Simulation summary

compound; space group; functional; result
4H-barium rhodate; -; r2SCAN; "crystallographic density D_x 6.94 g/cm³; energy above the lowest-energy combination of other phases 16 meV atom⁻¹; E_coh per atom 5.03 eV per atom; N(E_F) 0.49 per eV per atom"
Ag9Si2O8(NO3); P1; r2SCAN; bulk elastic modulus 78 GPa